Calculated properties

NbC (Fm-3m), under [110] uniaxial tensile stress
functional: r²SCAN
remark: past the first instability in r2SCAN
length of the most stretched Nb–C bond at 10% tensile strain: 2.326 Å
length of the most stretched Nb–C bond at 12.5% tensile strain: 2.350 Å
length of the most stretched Nb–C bond at 15% tensile strain: 2.373 Å
length of the most stretched Nb–C bond at 17.5% tensile strain: 2.396 Å
length of the most stretched Nb–C bond at 20% tensile strain: 2.418 Å
length of the most stretched Nb–C bond at 22.5% tensile strain: 2.442 Å